Calculated properties

barium manganese arsenide (No. 139) / PBEsol (remark: not the ground state) / density ρ: 6.782 g/cm³ / nearest-neighbor distance averaged over all atoms: 2.562 Å / a-axis lattice constant: 3.833 Å / lattice parameter c: 13.24 Å / average As-site bond length (4 nearest neighbors): 2.374 Å
gallium arsenide / PBE / density ρ: 5.053 g/cm³ / nearest-neighbor distance averaged over all atoms: 2.490 Å / a-axis lattice constant: 5.750 Å / average As-site bond length (4 nearest neighbors): 2.490 Å [lab value: density = 5.32 g/cm³ (zincblende, 300 K), a = 5.654 Å (zincblende)]
La-Cu-Mg compound La2CuMg (No. 123) / PBE / density ρ: 5.477 g/cm³ / nearest-neighbor distance averaged over all atoms: 3.238 Å / a-axis lattice constant: 3.783 Å / lattice parameter c: 7.747 Å / average Mg-site bond length (14 nearest neighbors): 3.605 Å
bismuth disulfide (No. 194) / r²SCAN+D3(BJ) / density ρ: 6.282 g/cm³ / nearest-neighbor distance averaged over all atoms: 2.796 Å / a-axis lattice constant: 3.864 Å / lattice parameter c: 11.17 Å / shortest interatomic distance involving Bi: 2.796 Å
LaB6 (Pm-3m), -1.5% biaxial strain in the (001) plane / PBEsol / density ρ: 4.939 g/cm³ / nearest-neighbor distance averaged over all atoms: 1.825 Å / shortest B–neighbor distance in the first coordination shell: 1.621 Å / first-shell B bond distance (max.): 1.745 Å / perpendicular strain ε⊥ along the (001) normal: 0.163 % [lab value: unstrained LaB6 (cubic, CsCl type, Pm-3m): density = 4.72 g/cm³]
CSi3O8 (C2) / PBEsol / density ρ: 2.641 g/cm³ / nearest-neighbor distance averaged over all atoms: 1.524 Å / a-axis lattice constant: 6.577 Å / lattice parameter b: 6.567 Å / lattice parameter c: 6.529 Å / conventional unit cell angle β: 90.34 °
tetragonal STO / PBE / density ρ: 4.984 g/cm³ / nearest-neighbor distance averaged over all atoms: 2.114 Å / a-axis lattice constant: 5.564 Å / lattice parameter c: 7.900 Å / average Ti-site bond length (6 nearest neighbors): 1.974 Å [lab value: a = 5.51, c = 7.798 Å (tetragonal, below 105 K); SrTiO3 (Pm-3m): density = 5.13 g/cm³ (specific gravity)]
B20 nickel monosilicide (No. 198), +1% biaxial strain in the (001) plane / PBE / density ρ: 6.197 g/cm³ / nearest-neighbor distance averaged over all atoms: 2.375 Å / shortest Si–neighbor distance in the first coordination shell: 2.375 Å / first-shell Si bond distance (max.): 2.468 Å / perpendicular strain ε⊥ along the (001) normal: -1.449 % [lab value: unstrained NiSi (B31 (MnP type), Pnma): density = 5.86 g/cm³]